Computed values

Crystal  Symmetry  Case  Method  Result
Cu₃Al₅  #42  at the lattice parameters of Ag₃Al₅  LDA  electronic DOS in a window of about ±0.2 eV centered on the Fermi energy 0.393 states/eV per atom
RuNi₃Si₂  #99  -  r2SCAN  electronic DOS in a window of about ±0.2 eV centered on the Fermi energy 0.563 states/eV per atom; direction-averaged ωp 2.516 eV; Drude plasma frequency for light polarized in the basal plane 2.355 eV; Drude plasma energy ħω_p along the c axis 2.812 eV; orientation-averaged ρλ product 22.66 10⁻¹⁶ Ω m²; (ρλ)_ab 25.43 10⁻¹⁶ Ω m²
YRuZn  #187  -  r²SCAN+SOC  electronic DOS in a window of about ±0.2 eV centered on the Fermi energy 0.376 states/eV per atom; mean Fermi velocity ⟨vF⟩ 5.747 10⁵ m/s
Ti₃S₂Se₄  #156  +0.5% isotropic strain within the (0001) plane  LDA  electronic DOS in a window of about ±0.2 eV centered on the Fermi energy 0.321 states/eV per atom; E_strain 0.430 meV/atom; average of the two in-plane principal stresses (tension taken as positive) 0.790 GPa
Ti₆PdAs₂  #189  -  PBEsol  electronic DOS in a window of about ±0.2 eV centered on the Fermi energy 0.794 states/eV per atom; isotropic shear modulus μ (Hill approximation) 76.70 GPa; isotropic Young's modulus in the Voigt–Reuss–Hill (VRH) scheme 196.5 GPa; elastic modulus C11 255.3 GPa; elastic modulus C12 108.8 GPa; elastic modulus C13 104.9 GPa
GaAl₄N₂Sb₃  #119  -  AM05  electronic DOS in a window of about ±0.2 eV centered on the Fermi energy 0.416 states/eV per atom
HfNb₂Si₆  #21  -  HSEsol  electronic DOS in a window of about ±0.2 eV centered on the Fermi energy 0.181 states/eV per atom
Ti3Sn  Pmmn  on the lattice of Ti3Al  r2SCAN  electronic DOS in a window of about ±0.2 eV centered on the Fermi energy 0.951 states/eV per atom